Computed values

At the PBEsol level, ordered Hf0.75Zr0.25O2 (P2_1) shows a volume of 11.4 Å³/atom.
At the PBEsol level, the (110) face of rock-salt lanthanum monotelluride (Fm-3m) (13.6 Å film) shows a surface energy of 0.79 J/m2.
At the PBE level, a neutral Si-on-C antisite (next to 3 Si) in SnSi4C5 (Imm2) (30-atom cell) shows a mean outward shift of the defect site's first shell of neighbours of 0.257 Å and a largest shift of a host atom of 0.270 Å.
At the PET-OMat-S (machine-learned potential) level, the (0001) face of yttrium sesquioxide (R-3c) (10.0 Å film) shows a surface energy of 1.32 J/m2. Measurements on Y2O3 (cubic, Ia-3) find a mean surface energy of 1.66 J/m² (surface enthalpy).
According to LDA, Cu_{i}× in Mo3WSSe7 (P3m1) (36-atom cell) (remark: doubtful) has a net spin moment of the cell of 0.000 μB and a largest spin moment on one atom of 0.000 μB.
At the HSE06@PBE level, the (001) face of hafnium oxysulfide (P2_13) (8.4 Å film) shows an ionization energy of 5.78 eV.
According to rev-vdW-DF2, Zn_{As} in NiRhAs (P4/nmm) (25% Zn) (remark: doubtful) has a density of states within about 0.4 eV of the Fermi level of 0.638 states/eV per atom.
At the HSE06@PBE level, InLiRbCsCl6 (R3m) shows a computed band gap of 4.74 eV.